Simulation summary

tetragonal WRh2Cu(100) slab in I4/mmm, #139, 3.9 Å slab; HSE06; work function: 5.0 eV
trigonal Pd2Ag7(0001) slab in P-31m, #162, 20.8 Å slab; EAM (force field); surface energy: 0.8 J/m2
tetragonal CrRh2(001) slab in I41/amd, #141, 16.9 Å slab; PBEsol+DMFT; largest lasting moment of a d shell in the paramagnet: 3.722 μB; largest instantaneous moment of a d shell: 3.937 μB
cubic BaSrScTiO6 in F-43m, #216; LDA; theoretical band gap: 0.0 eV
Cr3Fe3GeAs2 in P31m, Au substituting for Fe, 1 in 9; r2SCAN; density of states within about 0.4 eV of the Fermi level: 0.853 states/eV per atom; spin polarisation near the Fermi level: -1.38 %; net spin moment of the cell: 40.15 μB; largest spin moment on one atom: 3.050 μB
Nb2CuC MAX phase(11-20) slab, 6.2 Å slab; N12; work function: 3.0 eV
Sr5BiAs2 in I4/mcm, neutral Sr vacancy (4-fold site), 32-atom cell, from the pure elements; SevenNet-l3i5 (machine-learned potential); formation energy: 1.3 eV
cubic Co4CuSe8 in F-43m, #216; HSE06; density of states within about 0.4 eV of the Fermi level: 0.316 states/eV per atom
La4SbSe2S in Imma, neutral Sb vacancy, 32-atom cell, from the pure elements; HSE06 (remark: doubtful: it includes the strain energy of another functional's geometry); formation energy: 3.4 eV
trigonal Mg2VI6 in P-31m, #162, nanosheet, 2-layer slab; r2SCAN; electron affinity: 3.1 eV
rhombohedral Hf2ZrNbN4 in R-3m, #166, substitutional Pb impurity at the Zr site, 1 in every 4 substituted; PBEsol; density of states within about 0.4 eV of the Fermi level: 0.338 states/eV per atom
hexagonal Ti2W3N5 in P-6m2, #187, neutral W vacancy (site 1 of 2), pure-element reservoirs, 40-atom supercell; PBEsol; formation energy: 3.0 eV
Hf3TiBi2P2 in P3m1, (11-20) surface, 9.4 Å film; PBEsol; surface energy: 1.7 J/m2
K2VBr6, (111) slab, around 12 Å in thickness, indices relative to the ordered structure's axes, outermost K exchanged for Rb; PBEsol; work function: 5.3 eV
Bi2Sb2S3Te3, neutral S vacancy (next to 1 Bi and 2 Sb) in a sheet, 20 atoms/cell; optB88-vdW; electron affinity: 4.5 eV
Sc2MnPt9 in P4/mmm, neutral H interstitial, 24-atom cell, from the pure elements; r2SCAN; formation energy: 0.4 eV
orthorhombic PtPd2Cu in Cmcm, #63; PET-OMAD-S (machine-learned potential); shear modulus (Hill average): 51.71 GPa; Young's modulus (Hill average): 142.7 GPa; Poisson's ratio (Hill average): 0.379; longitudinal speed of sound in a polycrystal: 4.356 km/s; transverse speed of sound in a polycrystal: 1.921 km/s; elastic Debye temperature: 268.1 K
monoclinic NaScAs2O7 in C2, #5, substitutional Sn impurity at the As site, 25% Sn-doped; optB88-vdW; net spin moment of the cell: 1 μB; largest spin moment on one atom: 0.557 μB
δ′-NbN in P63/mmc, As substituting for Nb, 1 in 24; r2SCAN; substitution energy: 5.5 eV
tetragonal RbKMgCl4 in I4mm, #107, substitutional Bi impurity at the Mg site, 1 in every 5 substituted; r2SCAN; net spin moment of the cell: 1 μB; largest spin moment on one atom: 0.368 μB
tetragonal RhPt2 in I4/mmm, #139, neutral H at an interstitial site, 27 atoms/cell; r2SCAN; density of states within about 0.4 eV of the Fermi level: 1.490 states/eV per atom
trigonal NbMo2 in P-3m1, #164; PBEsol (remark: without LO-TO splitting); highest zone-center phonon: 258 cm-1
tetragonal MoCu in P4/mmm, #123, substitutional vanadium impurity at the Mo site, 1 in every 16 substituted; mBEEF; density of states within about 0.4 eV of the Fermi level: 0.696 states/eV per atom
In4PAs3 in Cm, (010) surface, 6.4 Å film; r2SCAN; surface energy: 0.6 J/m2
orthorhombic TlCO2H(001) slab in Pnna, #52, 8.7 Å slab; r2SCAN; ionization potential: 6.4 eV
orthorhombic NiCu2Si in Fmmm, #69; r2SCAN; lattice constant a: 4.866 Å; lattice constant b: 4.869 Å; lattice constant c: 7.528 Å; density: 7.965 g/cm³; mean distance to the nearest neighbour: 2.433 Å; mean distance from Ni to its 12 nearest neighbours: 2.511 Å
tetragonal Sc2IrRhPt2Zn2 in P-4m2, #115; rVV10; theoretical band gap: 0.0 eV
L12 PdCu3, substitutional vanadium impurity at the Pd site, 1 in every 8 substituted; MACE-MPA-0 (machine-learned potential); substitution energy: 1.2 eV
monoclinic Mg2CdHgSe4(010) slab in Cm, #8, 10.7 Å slab; HSE06; theoretical smallest direct gap: 2.448 eV
trigonal Sr3Al3SiGeNbO14 in P3, #143; DD-PBE0; onset of strong absorption (10 per μm): 6.823 eV; reflectance at 589 nm: 6.777 %; refractive index at 589 nm: 1.704; extinction coefficient at 589 nm: 0.000; refractive index at 193 nm: 1.997; extinction coefficient at 193 nm: 0.000
trigonal NaCrSe2 in P-3m1, #164, neutral Se vacancy, 36 atoms/cell; r2SCAN+rVV10; net spin moment of the cell: 29 μB; largest spin moment on one atom: 3.441 μB
thortveitite (Sc2Si2O7) in C2/m, Zn substituting for Sc, 1 in 6; LDA; net spin moment of the cell: 0.993 μB; largest spin moment on one atom: 0.095 μB